First-principles data

PET-MAD corrected by r2SCAN, by classical dynamics gives Lu3Bi5O12 (I-43m) (element: O, temperature: 1200, vacancies: 2) a log10 of the O tracer diffusion coefficient (or its upper bound) at 1200 K with 2% O vacancies, from MD with a DFT-corrected potential of -6.30 cm²/s and a logarithm of the oxygen ion conductivity (or its upper limit) at 1200 K with 2% vacancies on the oxygen sublattice of -0.84 log₁₀ of S/cm.
DFT-PBEsol predicts that MgCd₂BeTe₄(103) surface (I-4, tetragonal) has an E_surf of 0.45 J m⁻².
r2SCAN+rVV10 gives AcI₃(201) surface (P2₁/m, monoclinic) an E_surf of 0.18 J m⁻².
DFT-r2SCAN predicts that Nb₅N₆ (P3₁12, trigonal) has a ΔH_f of -1.21 eV atom⁻¹.
r2SCAN+rVV10 predicts that Cs₂(N₃)Br(101) surface (I4/mmm, tetragonal) has an E_surf of 0.27 J m⁻².
DFT-r2SCAN predicts that Va_Al (q = 0) in WNi₁₃Pd₂Al₄ (P4/m, tetragonal) has a M_tot(with vacancy) − M_tot(pristine) of 2.52 μB.
DFT-r2SCAN predicts that Ba₂₄Zr₃TcO₃₁F (P4mm, tetragonal) has a maximum local magnetic moment of 1.59 μB and a magnetic polarization J of 0.02 T.
DFT-r2SCAN gives TmYBi₂ (I4₁/amd, tetragonal) a density ρ of 9.08 g/cm3, an energy relative to the most stable decomposition products of 2 meV/atom and a density of states at the Fermi level of 0.11 per eV per atom.